Within CCSD(T)//ωB97X-D3(BJ), the gas-phase dissociative electron attachment e⁻ + Al(iPr)Cl → AlCl⁻ + iPr (remark: not checked against measurements) is found to have a 0 K thermochemical threshold energy of 0.90 eV.

Within HSE06-D3//r2SCAN+rVV10, atomic H adsorbed on hydroxylated monoclinic HfO2(001), with 7.6 bridging OH per nm² (coverage 0.95 per nm²) (remark: not checked against measurements) is found to have an adsorption energy E$_{ads}$ (negative = exothermic) of -0.49 eV and a ΔE$_{ads}$ relative to ½ H$_{2}$(g) of 1.78 eV.

A surface W atom (bonded to 10 W, and to Si of the adsorbate; level with the adsorbate-free surface's top heavy atom) beside intact adsorbed SiF4 on adsorbate-free W(110) (coverage 0.88 per nm²) was studied in PBEsol ΔSCF on r2SCAN+rVV10 geometries (remark: its lab check passed, but had no case like this; partly dissociated, with a bond stretched by over 18%; at best metastable, as a reacted form is lower), where its W 4f7/2 core-level binding energy (CLBE, Fermi-level reference, aligned to one measured peak) equals 30.92 eV and its W 4f7/2 BE shift from the substrate signal equals -0.47 eV.

a c-ZrO$_{2}$ (111) slab in vacuum (Fm-3m, 5 cation layers) (at -3% biaxial strain, bare, held to its symmetry) was studied in r2SCAN+rVV10 (remark: not checked against measurements; keeps its phase only while its symmetry is held; the k-mesh can miss a band edge), where its ionisation energy (mean of both faces) equals 7.52 eV, its electron affinity averaged over both surfaces equals 3.37 eV and its theoretical energy band gap (counting any surface states) equals 4.15 eV.

Within HSE06 (relaxed in HSE06), one added water molecule (whole or as two hydroxyls) in amorphous InGaZnO4 (cooled at 270 K/ps) (at a site beside a void where it rests at charge 0 as two hydroxyls, with O bonded to Ga at 1.99 Å, Zn at 2.02 Å, Zn at 2.03 Å, and O bonded to Ga at 2.03 Å, In at 2.26 Å, In at 2.46 Å, Fermi level at the conduction band minimum, against water vapour) (remark: a learned potential made the glass; not checked against measurements, and a related check on crystals missed; without dispersion; one site in one model) is found to have a defect formation energy E^f[X^q] for q = 0 of -1.34 eV.

Within r2SCAN+rVV10, polar orthorhombic (Pca21) HfO2 with Ca on 3.12% of the cation sites and compensating vacancies on 1.56% of the O sites ((111) film at +2% biaxial strain, one quasi-random Hf31CaO63 cell, uniform polarization reversal through the tetragonal structure) (remark: the tetragonal structure is no minimum here, so the path may pass by others) is found to have a volume per cation at the transition state of 33.70 Å3 and a theoretical energy band gap (at the transition state) of 4.53 eV.

Within ωB97X-D3(BJ), gaseous SnF4(NHMe2)⁺ (doublet, in loosely held pieces, cation of: (dimethylamine)tetrafluorotin) is found to have a zero-point energy of 2.710 eV.

a freestanding GaN thin film with (100) surfaces and 9 cation layers derived from the Fm-3m rocksalt structure (bare) was studied in PBEsol on r2SCAN+rVV10 geometries (remark: not checked against measurements), where its surface energy γ (mean of both faces) equals 1.05 J/m², its ΔE vs. bulk WZ (P63mc) equals 1002.2 meV per cation, its energy of the crystal that it was cut from relative to the bulk wurtzite (P63mc) phase equals 873.2 meV per cation and its absolute vacuum-level difference between the two surfaces equals 0.00 eV.

Within RPBE//rev-vdW-DF2, CNH(a) → CN(a) + H(a) on the Ir(111) facet (remark: not checked against measurements) is found to have a reaction energy for separately adsorbed reactants and products of 0.62 eV.

planar-constrained hexagonal h-ZnO with 33.3% of the cations replaced by Mg (clamped to the wurtzite phase's (0001) plane at +1% biaxial strain, one quasi-random Zn32Mg16O48 cell) was studied in r2SCAN (remark: not checked against measurements), where its energy above the wurtzite film equals 151.7 meV per formula unit.

An O atom (bonded to 4 Zn at 1.93 to 2.01 Å) in amorphous InZnO_x (In/Zn = 1/5) (defect-free, quenched sample 1) was studied in r2SCAN (remark: such values missed their lab check; a learned potential made the glass), where its ¹⁷O quadrupolar coupling constant C_Q equals -1.60 MHz and its EFG asymmetry parameter η equals 0.71.

Within B2GP-PLYP-D3(BJ)//ωB97X-D3(BJ), the gas-phase dissociative ionization e⁻ + PhCHO → Ph⁺ + HCO + 2 e⁻ (parent molecule: benzaldehyde) (remark: this method's mean absolute error is over its lab check's limit) is found to have a 0 K thermochemical threshold energy of 12.36 eV.